First-principles data

## MnSn2O6 (P42/mnm), 600 K
r²SCAN+U results
lattice thermal conductivity within one 100 nm grain (a): 8.4 W/(m K)
lattice thermal conductivity within one 100 nm grain (b): 8.4 W/(m K)
lattice thermal conductivity within one 100 nm grain (c): 8.2 W/(m K)

## Ca3(SeO4)(TeO3)2 (P21), at 300 K
DFT (r2SCAN) results
lattice thermal conductivity within one 100 nm grain (a): 0.53 W/(m K)
lattice thermal conductivity within one 100 nm grain (b): 1.1 W/(m K)
lattice thermal conductivity within one 100 nm grain (c): 0.88 W/(m K)

## Cs2MnTe2 (Ibam), at 300 K
r²SCAN+rVV10 results
lattice thermal conductivity within one 100 nm grain (a): 0.43 W/(m K)
lattice thermal conductivity within one 100 nm grain (b): 0.41 W/(m K)
lattice thermal conductivity within one 100 nm grain (c): 0.94 W/(m K)

## Al(SO4)F (C2/c), 300 K
DFT (r2SCAN) results
lattice thermal conductivity within one 100 nm grain (a): 6.1 W/(m K)
lattice thermal conductivity within one 100 nm grain (b): 5.9 W/(m K)
lattice thermal conductivity within one 100 nm grain (c): 6.7 W/(m K)

## BiAlTeO6 (P-31c), 600 K
DFT (r2SCAN) results
lattice thermal conductivity within one 100 nm grain (a): 3.1 W/(m K)
lattice thermal conductivity within one 100 nm grain (b): 3.1 W/(m K)
lattice thermal conductivity within one 100 nm grain (c): 2.2 W/(m K)

## InSiS3 (C2/m), 300 K
r²SCAN+rVV10 results
lattice thermal conductivity within one 100 nm grain (a): 0.98 W/(m K)
lattice thermal conductivity within one 100 nm grain (b): 5.1 W/(m K)
lattice thermal conductivity within one 100 nm grain (c): 0.55 W/(m K)

## BaGd2Te4 (Pnma), 600 K
r²SCAN+rVV10 results
lattice thermal conductivity within one 100 nm grain (a): 0.47 W/(m K)
lattice thermal conductivity within one 100 nm grain (b): 1.0 W/(m K)
lattice thermal conductivity within one 100 nm grain (c): 0.57 W/(m K)

## MgInCrO4 (P4122), 300 K
r²SCAN+U results
lattice thermal conductivity within one 100 nm grain (a): 10 W/(m K)
lattice thermal conductivity within one 100 nm grain (b): 10 W/(m K)
lattice thermal conductivity within one 100 nm grain (c): 11 W/(m K)